Sc<sub>3</sub>GaO<sub>6</sub> (R3) by revTPSS (remark: doubtful) => harmonic average of the effective mass of holes over crystal directions 1.218 mₑ
MgTiO3 (I4/mcm) by DFT (PBE) (remark: doubtful) => harmonic average of the effective mass of holes over crystal directions 0.660 mₑ
Mg<sub>2</sub>ZnO<sub>3</sub> (P-3m1), +2% biaxial strain in the (0001) plane by DFT (PBEsol) (remark: doubtful) => harmonic average of the effective mass of holes over crystal directions 2.847 mₑ
Hf2Sn3O10 (R-3m) by DFT (PBE) => harmonic average of the effective mass of holes over crystal directions 1.500 mₑ